- Ru (P63/mmc), Ti-N pair (Ti on Ru's site and interstitial N), 96-site supercell, 4.29 Å apart, sharing 1 host neighbour, N beside 6 Ru: r²SCAN change in relaxation volume upon pair formation -0.1 Å³, max. displacement of a matrix atom 0.14 Å, partial charge on titanium from Bader analysis 1.42 e, shortest Ti-Ru interatomic distance 2.61 Å, off-centre shift of titanium relative to its lattice site 0.01 Å, partial charge on nitrogen from Bader analysis -1.09 e
- Mo (No. 229), substitutional Ru-Cl pair (both on Mo sites), 108-site supercell, 3.25 Å apart, on lattice sites 3.15 Å apart, sharing 2 host neighbours: r²SCAN change in relaxation volume upon pair formation -0.5 Å³, max. displacement of a matrix atom 0.08 Å, partial charge on ruthenium from Bader analysis -0.84 e, shortest Ru-Mo interatomic distance 2.67 Å, off-centre shift of ruthenium relative to its lattice site 0.13 Å, partial charge on chlorine from Bader analysis -0.80 e